First-principles data

orthorhombic Nb2Ti2C3N (Cmmm) was studied in r2SCAN meta-GGA, where its DOS within ~0.2 eV of EF equals 0.318 states/eV per atom.